1. o-hafnium(IV) oxide (Pca2<sub>1</sub>), O self-interstitial, charge -1, spin 1/2, about C1 symmetry: PBEsol on HSE06 geometries (remark: this charge is never the stable one; the electron may be partly the host's own) total spin population on the Hf atoms 0.01 electrons, total spin population on the O atoms 0.99 electrons
2. HfSiO4 (I41/amd), vacancy of Hf, charge +2, spin 1, about C2 symmetry: r²SCAN on HSE06 geometries (remark: the state is in doubt) total spin population on the Hf atoms -0.02 electrons, total spin population on the O atoms 2.04 electrons, total spin population on the Si atoms -0.02 electrons
3. HfZrO4 (Pc), N on O's site, polar orthorhombic phase, Hf and Zr in alternate (001) planes, charge 0, spin 1/2, on the O site with 2 Hf and 1 Zr at a mean 2.11 Å, about C1 symmetry: hybrid DFT (HSE06) (remark: this charge is never the stable one) total spin population on the Hf atoms -0.01 electrons, total spin population on the N atoms 0.84 electrons, total spin population on the O atoms 0.17 electrons, total spin population on the Zr atoms -0.01 electrons